Simulation summary

| Formula | System | Theory | Remark | Result |
|---|---|---|---|---|
| 180° DW on (010) in o-HfO2 (Pca21) | with the tetragonal pattern kept and the polar layers in register, at -1% biaxial strain across the polar axis | DFT (PBEsol) | not checked against measurements | DW energy 435.3 mJ/m²; barrier for the whole wall to move one step, with oxygen staying in its cation tetrahedron 55.7 mJ/m²; ΔP across the wall (O staying in its cation tetrahedron) 114.8 μC/cm2 |
| w-AlN:Y with Y at 33.3% of cation sites | (0001) film at +2% biaxial strain, one quasi-random Al32Y16N48 cell | HSE06 on r²SCAN+rVV10 geometries | this method missed its lab check | calculated energy gap (counting any defect levels) 3.77 eV |
| the Σ29 (520)[001] symmetric tilt grain boundary in fcc Au | - | DFT (PBEsol) | not checked against measurements; may depend on the cell's size | separation work 1.94 J m-2 |
| amorphous oxide with a metal composition of In:Ga:Zn = 2:1:3 | 11 non-hydroxyl O atoms (those within 4 Å of the defect) at interstitial H (charge -1; as a hydroxyl; nearest metals In at 2.5 Å, Zn at 2.7 Å, In at 2.8 Å, In at 2.8 Å and In at 3.1 Å) | DFT (r2SCAN) | not checked against measurements; a learned potential made the glass; it may ionize in a larger cell; metals trap two of the electrons, and in HSE06 such forms are almost never as stable as charge +1; includes a lasting rearrangement of the glass; without the cell's charged background, about 0.2 eV higher per unit of positive charge | average initial-state O 1s core-level binding energy shift relative to the same atoms in the defect-free structure -0.03 eV |
| dissociation of adsorbed MoOBr3 into MoOBr2* and Br* on Si-terminated Mo3Si(110) | - | r²SCAN+rVV10//rev-vdW-DF2 | this method puts whole depositions too far uphill | ΔE_rxn (species adsorbed separately) -0.21 eV |
| α-quartz SiO2 | Pb_Si | DFT (r2SCAN) | - | Bader charge of the Pb atom in charge state 0 2.21 e; Bader charge of the Pb atom in charge state -1 1.76 e; Bader charge of the Pb atom in charge state -2 1.40 e |
| an interstitial O2 molecule in amorphous InGaZnO4 of low density (5.53 g/cm³) | at a site beside a void where it rests at charge 0 as a triplet O2 molecule, with O bonded to no metal, and O bonded to no metal, Fermi level at the conduction band minimum, against O2 gas | hybrid DFT (HSE06) | a learned potential made the glass; not checked against measurements, and a related check on crystals missed; without dispersion; one site in one model; includes a lasting rearrangement of the glass | formation energy at charge -1 0.16 eV |
| amorphous In-Ga-O with In:Ga = 2:1 | O atom (bonded to 3 In and 1 Ga; 3.07 Å from the defect) at an O vacancy (charge 0; the missing O was bonded to 1 In and 2 Ga; nearest metals Ga at 2.0 Å, In at 2.1 Å, Ga at 2.3 Å, In at 2.4 Å and In at 3.2 Å) | DFT (r2SCAN) | such values missed their lab check; a learned potential made the glass | ¹⁷O quadrupolar coupling constant C_Q 2.28 MHz; asymmetry parameter η of the electric field gradient tensor 0.82 |